bulk ZrF4 (C2/c), etch reaction ZrF4(s) + CH3COOH(g) → ZrF3(CH3COO)(g) + HF(g)
functional: rev-vdW-DF2//r²SCAN+rVV10
remark: only r2SCAN+rVV10 has a lab check's verdict
energy change of the overall reaction per etched atom: 2.06 eV

six-coordinate site of α-AlF$_{3}$(01$\bar{1}$2), reaction Al* + 3 F* + 2 HCOOH(g) → Al vacancy + AlF(HCOO)2(g) + 2 HF(g) at a top Al atom (originally bonded to 6 F), in-plane supercell area: 1.92 nm2
functional: rev-vdW-DF2//r²SCAN+rVV10
remark: r2SCAN+rVV10 missed its lab check on which materials etch
energy change of the overall reaction per etched atom: 4.73 eV

HfF4(100) with one added HfF4 unit, reaction Hf* + 4 F* + 3 H(Me2amd)(g) → HfF(Me2amd)3(g) + 3 HF(g) (Me2amd = N,N'-dimethylacetamidinate) at the added Hf atom (originally bonded to 6 F), 1.52 nm² cell
functional: ωB97M-V//r²SCAN+rVV10
remark: r2SCAN+rVV10 missed its lab check on which materials etch
energy change of the overall reaction per etched atom: 3.25 eV

LaCl$_{3}$(10$\bar{1}$0), reaction La* + 3 Cl* + 3 HNMe2(g) → La vacancy + La(NMe2)3(g) + 3 HCl(g) at a top La atom (originally bonded to 8 Cl), in-plane supercell area: 1.96 nm2
functional: ωB97M-V//r²SCAN+rVV10
remark: r2SCAN+rVV10 missed its lab check on which materials etch
energy change of the overall reaction per etched atom: 9.94 eV

GaF3(01-12) with one added GaF3 unit, reaction Ga* + 3 F* + 2 SiBr4(g) → GaFBr2(g) + 2 SiFBr3(g) at the added Ga atom (originally bonded to 6 F), 2.01 nm² cell
functional: rev-vdW-DF2//r²SCAN+rVV10
remark: r2SCAN+rVV10 missed its lab check on which materials etch
energy change of the overall reaction per etched atom: 0.14 eV

F-covered monoclinic ZrO$_{2}$($\bar{1}$11), 18.0 F atoms/nm², reaction Zr* + 4 F* + 4 Sn(acac)2(g) → Zr vacancy + Zr(acac)4(g) + 4 SnF(acac)(g) at a top Zr atom (originally bonded to 6 F; already out on the surface, 6.4 Å from its lattice site), after surface restructuring, in a cell of 1.33 nm²
functional: RPBE//r²SCAN+rVV10
remark: r2SCAN+rVV10 missed its lab check on which materials etch; the surface has many rebuilt forms, and lower ones may exist; the surface is metastable, as it has a lower form
energy change of the overall reaction per etched atom: 0.61 eV

SnF$_{4}$(001), reaction Sn* + 4 F* + 2 NH3(g) → Sn vacancy + SnF2(NH2)2(g) + 2 HF(g) at a top Sn atom (originally bonded to 6 F), in-plane supercell area: 1.65 nm2
functional: r²SCAN+rVV10
remark: this method missed its lab check on which materials etch
energy change of the overall reaction per etched atom: 5.37 eV

periodic bulk crystal of ZnF$_{2}$ (P42/mnm), etch reaction ZnF2(s) + 2 H2O(g) → Zn(OH)2(g) + 2 HF(g)
functional: r²SCAN+rVV10
energy change of the overall reaction per etched atom: 3.47 eV